Calculated properties

At the GGA-PBEsol level, a (101̄0) thin film of magnesium oxide (thickness ≈ 14 Å, Cu substituted for the outermost Mg) shows a DOS within ~0.2 eV of E_F of 0.160 states/eV per atom, a spin polarisation near the Fermi level of -67.00 % and a maximum local spin moment of 0.554 μB.